Calculated properties

formula & symmetry & case & method & remark & result \\
\hline
orthorhombic C2LuNi & Amm2 & r2SCAN-relaxed structure, a < b < c & r2SCAN + Boltzmann transport with a constant mean free path & not checked against measurements; the lattice has imaginary phonons at 295 K in one or more functionals & Δρ_⊥/ρ_0 (orbital, averaged over three axes, Bλ = 100 T·nm) 0.43 %; Δρ_⊥/ρ_0 (orbital, averaged over three axes, Bλ = 1000 T·nm) 19 %; longitudinal orbital magnetoresistance Δρ/ρ at Bℓ = 100 T nm, averaged over three axes 0.19 %; longitudinal orbital magnetoresistance Δρ/ρ at Bℓ = 1000 T nm, averaged over three axes 11 % \\
α-cristobalite SiO2(101) surface with 4.9 single silanol groups per nm² & - & C atom (in C4H12NO3Si; bonded to 3 H and Si; one of 2 alike) of the adsorbed product of the step O-SiMe2(NMe2)* + O3 → O-SiMe2(NMeCH2-OOOH)* (earlier: SiMe2(NMe2)2 binds at O-H and loses NMe2 as HNMe2), areal coverage of 0.61 per square nanometer & HSE06 ΔSCF on r2SCAN+rVV10 geometries & not checked against measurements; the product may have lower forms & C 1s CLS (ref.: C bonded to 3 H and 1 Si in BDMADMS gas) 0.24 eV \\
tetragonal BaMg2Sn2 & P4/nmm & r2SCAN-relaxed structure & DFT (r2SCAN) & - & ballistic-limit conductance per cross-sectional area, current crossing the (001) plane 0.0308 ×10¹⁵ S/m²; ballistic-limit conductance per cross-sectional area, current crossing the (100) plane 0.195 ×10¹⁵ S/m²; ballistic-limit conductance per cross-sectional area, current crossing the (110) plane 0.184 ×10¹⁵ S/m²; ballistic-limit conductance per cross-sectional area, current crossing the (101) plane 0.191 ×10¹⁵ S/m²; ballistic-limit conductance per cross-sectional area, current crossing the (111) plane 0.182 ×10¹⁵ S/m² \\
InGaZnO4 with an amorphous structure & - & O atom (of a hydroxyl; neighbours Zn at 2.02 Å (which has 5 O), Zn at 2.14 Å (4 O), In at 2.40 Å (6 O); H at 0.989 Å; 0.99 Å from the defect) at interstitial H (charge -1; as a hydroxyl; nearest metals Zn at 2.4 Å, Zn at 2.4 Å, Zn at 2.5 Å, In at 2.7 Å and Ga at 2.8 Å) & LAK ΔSCF on r2SCAN geometries & a learned potential made the glass; metals trap two of the electrons, and in HSE06 such forms are almost never as stable as charge +1; includes a lasting rearrangement of the glass; without the cell's charged background, about 0.2 eV higher per unit of positive charge & E_B(O 1s) − ⟨E_B(O 1s, defect-free film)⟩ 0.91 eV \\
the gas-phase dissociative ionization e⁻ + SiH3I → SiH2I + H⁺ + 2 e⁻ & - & - & r2SCAN-D4//ωB97X-D3(BJ) & not checked against measurements & thermodynamic energy threshold E_thr at 0 K 17.21 eV \\
(CH3)2AlCl adsorbed on unterminated NiAl(110) & - & molecularly adsorbed at 1.08 per nm² & r2SCAN+rVV10 & - & shortest adsorbate–surface Al–Ni distance 2.49 Å; shortest adsorbate–surface Cl–Al distance 2.34 Å; largest change in aluminum-chlorine bond length on adsorption 0.251 Å; largest change in aluminum-carbon bond length on adsorption 0.043 Å \\
free-standing (100) slab of polar orthorhombic (Pca21) Hf0.5Zr0.5O2 with 4 cation layers & - & c as the polar axis, Hf and Zr alternating plane by plane, 2 O removed from each face of the 26 Å² slab cell with 2 F added for each one & LDA on r2SCAN+rVV10 geometries & not checked against measurements & surface formation energy (mean of both faces, relative to the crystal and free HF and H2O at 0 K) -1.15 J/m²; E − E_ref (ref.: bulk monoclinic P21/c with isolated HF and H2O at 0 K) -415.5 meV per cation; bulk energy difference ΔE, parent phase minus monoclinic (P21/c) phase 43.3 meV per cation; ΔE per O → 2 F exchange vs. the bare slab (HF in, H2O out, negative if favorable) -2.342 eV; vacuum level offset ΔE_vac (positive polar face minus negative polar face) -0.03 eV \\
Mo on Ta's site in amorphous Ta50Si20N30 & - & mean over sites & PBEsol on r2SCAN geometries & not checked against measurements; a learned potential made the glass; sites were chosen for an easy hop of the host's atom & solute–vacancy binding energy for an adjacent Ta vacancy (positive = attraction) -0.18 eV \\
the reaction Ru(MeCp)2(g) + 5 H2(g) → Ru(s) + 6 C2H4(g) & - & - & CCSD(T) with measured sublimation enthalpies & - & reaction enthalpy at 298 K 1.64 eV \\
otherwise H-covered Si(001)-2×1 & - & gain peak (mostly the symmetric Si-H stretch of SiH3 bonded to Ge) in the infrared difference spectrum (after less before, reacting groups only, field normal to the surface, 20 cm-1 line width) of the step SiH4(g) → SiH3* + H* (at the two atoms of one dimer (bare Ge and bare Ge)), 2.4 nm² cell & r2SCAN+rVV10 & the product may have lower forms & harmonic vibrational frequency 2203 cm-1 \\
W(110)/amorphous HfO2/W(110) structure with its oxygen content raised by 6.2 atoms per nm² & - & - & hybrid DFT (HSE06) & one small model of the interface & interfacial electron transfer into the electrode per unit area (Bader charge analysis) -8.08 per nm² \\
amorphous MoO3 with an OH density of 4.1 nm⁻², as a model of native Mo oxide & - & reaction Hf(NMe2)4 → Hf(NMe2)3* + NMe2* (Hf(NMe2)4 = tetrakis(dimethylamido)hafnium) at a full inhibitor layer of ethanol (bound by EtOH + OH* → C2H5O* + H2O; 3.4 per nm²), less one molecule per cell,, supercell area 1.46 nm², p_gas = 10 Pa & transition-state theory on optB88-vdW//r2SCAN+rVV10 & not checked against measurements; a structure isn't fully relaxed; from a constrained structure, not a true saddle; one patch of a glass that a learned potential made; other bonds change too; the product can fall back, so it assumes a further step that takes 1 s; with estimated vibrations & log₁₀ of the net reaction rate per surface site (s⁻¹) at 150 °C, side reactions ignored 1.2; log₁₀ of the net reaction rate per surface site (s⁻¹) at 250 °C, side reactions ignored 1.1; log₁₀ of the net reaction rate per surface site (s⁻¹) at 350 °C, side reactions ignored 1.0 \\